r2SCAN meta-GGA predicts that rock-salt RbI (Fm-3m) has a relative energy of the zinc-blende phase of 137 meV/atom.